Simulation summary

| Crystal | Symmetry | Theory | Remark | Heat of formation [eV atom⁻¹] | lab value |
|---|---|---|---|---|---|
| aluminum titanium oxide AlTiO3 | P3m1, No. 156 | DFT (LDA) | doubtful: it includes the strain energy of another functional's geometry | -3.1 | - |
| TiW$_3$Al$_2$C$_2$ | P-6m2 | DFT-PBE | doubtful: it includes the strain energy of another functional's geometry | -0.2 | - |
| TlSe (thallium monoselenide) | F-43m | PET-OMat-S (machine-learned potential) | - | -0.2 | TlSe (I4/mcm): formation enthalpy = -14.57 kcal/mol, or -0.3159 eV/atom (298 K) |
| MoOs$_2$Al | Fm-3m | DFT-PBEsol | - | -0.1 | - |